First-principles data

MgYIr₄ intermetallic [F-43m], Mg_{Ir}⁰, 24-atom cell, from the pure elements by PBEsol => formation energy -0.01 eV
scandium selenide Sc₃Se [Cmcm] by HSE06 => formation energy per atom -0.90 eV per atom
ScPd₉Ag₂ intermetallic [P4/mmm], Sc_{Pd}⁰ (site 3 of 4), 24-atom cell, from the pure elements by PET-OMat-S (machine-learned potential) => formation energy -2.57 eV
Pt2Au2Cu3 [P-1], (100) surface, 8.1 Å film by HSE06 => near-Fermi-level density of states (DOS, window half-width ≈ 0.2 eV) 0.283 states/eV per atom
Ta₄WCr intermetallic [P4/mmm], (110) surface plane, 9.0 Å film by PBEsol => near-Fermi-level density of states (DOS, window half-width ≈ 0.2 eV) 0.980 states/eV per atom
Ge3C2 [Imm2], (110) surface, 4.9 Å film by r²SCAN => ⟨d_NN⟩ 2.001 Å, distance between the top and bottom atomic planes of the slab 4.973 Å, minimum atomic pair distance r_min 1.911 Å
Fe3Co4Al [P4/mmm], Ru substituting for Co, 1 in 16 by r²SCAN => near-Fermi-level density of states (DOS, window half-width ≈ 0.4 eV) 0.259 states/eV per atom, spin polarization P close to the Fermi level 25.86 %, largest on-site spin moment 3.014 μ_B
Ru₃Ni₂Cu intermetallic [C2] by PBEsol => mean interatomic distance between ruthenium and its 12 nearest neighbouring atoms 2.578 Å
Ag₂Cu intermetallic [P3m1], In_{Ag} (site 6 of 6), 1 in 24 by vdW-DF2 (remark: doubtful: it includes the strain energy of another functional's geometry) => energy of substitution 0.31 eV
LaAgGa₂ intermetallic [Cmcm] by PBEsol => near-Fermi-level density of states (DOS, window half-width ≈ 0.4 eV) 0.403 states/eV per atom, Voigt–Reuss–Hill shear modulus 44.04 GPa, Hill Young's modulus E_H 111.2 GPa, highest Γ-point phonon frequency of the simulation cell 211.9 cm-1, polycrystalline Poisson's ratio ν (Hill average) 0.263, isotropic aggregate V_P 4.192 km/s
gallium aluminum phosphide Ga₃Al₄P₇ [Imm2], Sn_{Al} (site 1 of 2), 1 in 8 by HSE06 (remark: doubtful: it includes the strain energy of another functional's geometry) => energy of substitution 2.55 eV
Ge₄N₈SiSn [I-4], In_{Ge}, 1 in 8 by HSE06 => energy of substitution 2.26 eV
Ta₂Ru intermetallic [I4/mmm], (001) surface plane, 19.3 Å film by WC (remark: doubtful: it includes the strain energy of another functional's geometry) => surface energy 3.74 J m-2
lanthanum tantalate [C2/c] by r²SCAN => volumetric mass density 7.687 g cm⁻³, ⟨d_NN⟩ 1.988 Å, length of lattice vector a 7.249 Å, unit-cell parameter b 11.47 Å, unit cell dimension c 5.157 Å, angle β between the conventional lattice vectors a and c 129.3 °
FrCuO2 [Cmcm], (100) surface, 11.0 Å film by HSE06 => ⟨d_NN⟩ 2.096 Å, distance between the top and bottom atomic planes of the slab 8.551 Å, minimum atomic pair distance r_min 1.811 Å
Co4N [Pm-3m], P substituting for N, 1 in 8 by PBEsol => near-Fermi-level density of states (DOS, window half-width ≈ 0.4 eV) 1.155 states/eV per atom, spin polarization P close to the Fermi level -68.84 %, net magnetic moment of the simulation cell (spin only) 46.53 μ_B, largest on-site spin moment 1.960 μ_B